Computed values

Within HSE06 on r²SCAN+rVV10 geometries, monoclinic (P21/c) ZrO2 with N on 3.12% of the anion sites and compensating vacancies on 1.56% of the O sites (clamped to the polar phase's (001) plane at +2% biaxial strain, in its own lowest orientation, Zr32O61N2 cell) (remark: not checked against measurements) is found to have a highest occupied electronic level measured from that of the polar Pca2_1 film, with energies lined up at the anions of -0.18 eV and a conduction-band-minimum shift from the polar Pca21 film's value, anion-aligned of 0.15 eV. Within HSE06 on r²SCAN+rVV10 geometries, Pbcn-phase Hf0.5Zr0.5O2 with Sn substituting 6.25% of the cations (coherent with the (001) plane of the polar phase at -2% biaxial strain, in its own most stable orientation, one SQS supercell (Hf15Zr15Sn2O64)) (remark: not checked against measurements) is found to have a highest occupied electronic level measured from that of the polar Pca2_1 film, with energies lined up at the anions of -0.40 eV and a conduction-band-minimum shift from the polar Pca21 film's value, anion-aligned of 0.04 eV. Within HSE06 on r²SCAN+rVV10 geometries, polar orthorhombic (Pca21) HfO2 with Er on 6.25% of the cation sites and compensating vacancies on 1.56% of the O sites (clamped to the polar phase's (111) plane at -2% biaxial strain, in its own lowest orientation, one quasi-random Hf30Er2O63 cell) (remark: not checked against measurements; 4f levels left out) is found to have a highest occupied electronic level measured from that of the polar Pca2_1 film, with energies lined up at the anions of 0.00 eV and a conduction-band-minimum shift from the polar Pca21 film's value, anion-aligned of 0.00 eV. Within HSE06 on r²SCAN+rVV10 geometries, polar orthorhombic (Pca21) HfO2 with La on 12.5% of the cation sites and compensating vacancies on 3.12% of the O sites (clamped to the polar phase's (001) plane at 0% biaxial strain, in its own lowest orientation, one quasi-random Hf28La4O62 cell) (remark: not checked against measurements) is found to have a highest occupied electronic level measured from that of the polar Pca2_1 film, with energies lined up at the anions of 0.00 eV and a conduction-band-minimum shift from the polar Pca21 film's value, anion-aligned of 0.00 eV. Within HSE06 on r²SCAN+rVV10 geometries, antipolar Pbca-Hf0.5Zr0.5O2 with 3.12% of the host cations replaced by strontium and 1.56% of the oxygen sites left vacant to compensate (coherent with the (111) plane of the polar phase at 0% biaxial strain, in its own most stable orientation, one SQS supercell (Zr16Hf15SrO63)) (remark: not checked against measurements) is found to have a highest occupied electronic level measured from that of the polar Pca2_1 film, with energies lined up at the anions of -0.10 eV and a conduction-band-minimum shift from the polar Pca21 film's value, anion-aligned of 0.32 eV. HfO2 in the tetragonal P42/nmc structure with Sc replacing 12.5% of the cations, charge-balanced by vacancies on 3.12% of the O sites (coherent with the (001) plane of the polar phase at 0% biaxial strain, in its own most stable orientation, one SQS supercell (Hf28Sc4O62)) was studied in HSE06 on r²SCAN+rVV10 geometries (remark: not checked against measurements; the tetragonal cell is distorted, and is tetragonal only on average), where its highest occupied electronic level measured from that of the polar Pca2_1 film, with energies lined up at the anions equals -0.07 eV and its conduction-band-minimum shift from the polar Pca21 film's value, anion-aligned equals 0.42 eV. Within HSE06 on r²SCAN+rVV10 geometries, vacancy-compensated Ga-doped ZrO2 (monoclinic, P21/c) with 12.5% Ga on cation sites and 3.12% vacancies on O sites (coherent with the (001) plane of the polar phase at 0% biaxial strain, in its own most stable orientation, one SQS supercell (Zr28Ga4O62)) (remark: not checked against measurements; the polar phase is strongly distorted) is found to have a highest occupied electronic level measured from that of the polar Pca2_1 film, with energies lined up at the anions of -0.06 eV and a conduction-band-minimum shift from the polar Pca21 film's value, anion-aligned of -0.22 eV. monoclinic (P21/c) Hf0.5Zr0.5O2 with Ba on 3.12% of the cation sites and compensating vacancies on 1.56% of the O sites (clamped to the polar phase's (001) plane at -1% biaxial strain, in its own lowest orientation, one quasi-random Zr16Hf15BaO63 cell) was studied in HSE06 on r²SCAN+rVV10 geometries (remark: not checked against measurements), where its highest occupied electronic level measured from that of the polar Pca2_1 film, with energies lined up at the anions equals 0.00 eV and its conduction-band-minimum shift from the polar Pca21 film's value, anion-aligned equals -0.06 eV.